GaPdLa₂ [Imma, no. 74] / r2SCAN meta-GGA / bulk modulus: 60 GPa
BeK₂SiS₄ [C2, no. 5] / r2SCAN meta-GGA / bulk modulus: 21 GPa
Ta₄Ir₄LaSr₇O₂₄ [P1, no. 1] / r2SCAN meta-GGA / bulk modulus: 186 GPa
Ti₇PtO₁₆ [P-42m, no. 111] / r2SCAN meta-GGA / bulk modulus: 191 GPa
HgSn13Se26 [R-3] / r2SCAN+rVV10 / bulk modulus: 32 GPa
Co10Ge3Si7 [P21] / r2SCAN meta-GGA / bulk modulus: 221 GPa
AlIn₈As₉ [Cmc2₁, no. 36] / r2SCAN+rVV10 / bulk modulus: 62 GPa
double perovskite NbLa₂LiO₆ / r2SCAN meta-GGA / bulk modulus: 103 GPa
Ge₃F₈ [P2₁/c, no. 14] / r2SCAN+rVV10 / bulk modulus: 31 GPa
SnO₅S [C2/c, no. 15] / r2SCAN meta-GGA / bulk modulus: 77 GPa
Sr₅EuYAlB₆O₁₈ [P1, no. 1] / r2SCAN meta-GGA / bulk modulus: 94 GPa
NiNdGe [Pnma, no. 62] / r2SCAN meta-GGA / bulk modulus: 84 GPa